Calculated properties

r²SCAN, for the best-conducting or the mean polarisation predicts that ErSSi (P3m1) (remark: above a zero of ε1 at 2.07 eV that is too damped to count) has a ħω_p of the lowest plasmon (most conductive polarisation or polarisation average) of 18.50 eV.

r²SCAN predicts that Mg6TaO8 (Cmme) has a net magnetic moment μ of 0.00 μB/atom.

r²SCAN predicts that O8ScTaZr2 (P-1) has a ρ of 6.83 g/cm³, an E_compound − E_competing phases of 38 meV/atom and a cohesive energy per atom of 7.41 eV atom⁻¹.

HSE06 gives CrF2 (Pbca) (remark: without scattering by spins) an a-axis lattice thermal conductivity at 300 K (BTE, HSE06) of 8.77 W m⁻¹ K⁻¹, a b-axis lattice thermal conductivity at 300 K (HSE06, phonon BTE) of 1.49 W m⁻¹ K⁻¹, a lattice thermal conductivity along the c axis at 300 K (BTE, HSE06) of 6.28 W m⁻¹ K⁻¹, an isotopically pure mean κ_L at 300 K (HSE06, BTE) of 5.53 W m⁻¹ K⁻¹ and a lattice thermal conductivity (LTC) along the highest-LTC direction, HSE06-BTE, 300 K of 8.77 W m⁻¹ K⁻¹.

r²SCAN+U predicts that Cs6FeMnO6 (P21) (remark: the magnetic order is undecided) has a net magnetic moment μ of 0.07 μB/atom.

r²SCAN+rVV10 predicts that a (102) slab of GaInK2Sn4 (P212121) (remark: may be polar) has a surface energy of 0.62 J/m².

r²SCAN gives BeAlB3O7 (P-43m) a net magnetic moment μ of 0.00 μB/atom.

r²SCAN gives Rb2ZnAlAs2Br (I-4m2) a ρ of 4.23 g/cm³, an E_compound − E_competing phases of -14 meV/atom and a cohesive energy per atom of 2.95 eV atom⁻¹.

r²SCAN+U predicts that sodium cuprate(III) (P21/c) has a κ_L along a at 300 K (BTE, r2SCAN+U) of 6.20 W m⁻¹ K⁻¹, a r2SCAN+U phonon thermal conductivity in the b direction at 300 K from the Boltzmann transport equation of 5.95 W m⁻¹ K⁻¹, a c-axis lattice thermal conductivity at 300 K from the Boltzmann transport equation with r2SCAN+U of 8.63 W m⁻¹ K⁻¹, a lattice thermal conductivity along the most conductive direction at 300 K (BTE, r2SCAN+U) of 9.32 W m⁻¹ K⁻¹, a r2SCAN+U BTE phonon MFP at 50% thermal conductivity accumulation at 300 K of 28.9 nm and an average lattice thermal conductivity of the isotopically pure crystal at 300 K (BTE, r2SCAN+U) of 6.70 W m⁻¹ K⁻¹.

r²SCAN predicts that AlGa3La2N6 (P1) has a formation energy from the elements of -1.07 eV atom⁻¹.

r²SCAN gives AgRb3 (P21/m) a ρ of 2.28 g/cm³, an E_compound − E_competing phases of 43 meV/atom, a cohesive energy per atom of 1.24 eV atom⁻¹ and a density of states at the Fermi level of 0.54 per eV per atom.

rev-vdW-DF2 gives ClISn (Pnma) a V/N of 31.3 Å³/atom.